Computed values

r2SCAN+rVV10 predicts that SnSiSe3 (C2/m) has a density of 4.81 g/cm³, an energy above competing phases of 64 meV/atom and a cohesive energy of 3.71 eV/atom.
HSE06 hybrid DFT gives MgZr₂O₅ (Cmcm) a volume of 13 Å³ per atom.
r2SCAN+U predicts that KV(HPO₄)(PO₄) (Pc) (remark: the magnetic order is undecided) has a net magnetic moment of 0.1 μB per atom.
r2SCAN meta-GGA predicts that Ca₂ScTaO₆ (P2₁/c) has a volume of 12 Å³ per atom.
r2SCAN+rVV10 gives Y₄TeS₂ (R3̄m) a ratio of the second-greatest to the greatest of the three principal plasma energies of 1, a share of sunlight that a flat surface absorbs of 48 %, a transmittance of daylight through a film 10 nm thick of 36 %, a plasmonic quality −ε1/ε2 at 633 nm of 0.00, a reflectance at 633 nm of 50 % and a contrast of the reflectance between polarisations at 633 nm of 6 points.
r2SCAN meta-GGA predicts that Mg₃Zr₂O₇ (Cmcm) has a density of 4.26 g/cm³, an energy above competing phases of 180 meV/atom and a cohesive energy of 6.21 eV/atom.
r2SCAN meta-GGA predicts that BaHfN₂ (P4/nmm) has a net magnetic moment of 0.0 μB per atom.
r2SCAN meta-GGA predicts that PrRe₂Si₂ (Imma) has a plasma energy in r2SCAN of 2.60 eV, a resistivity at 300 K of a square wire 8 nm wide in r2SCAN of 48.0 μΩ cm, a phonon-limited resistivity at 77 K by Ziman's formula in r2SCAN of 5.82 μΩ cm, a Drude lifetime of the electrons at 300 K in r2SCAN of 17.5 fs, a rise of the phonon-limited resistivity with temperature at 300 K of 0.376 % per K and a ratio of the highest to the lowest resistivity by direction in r2SCAN of 6.63.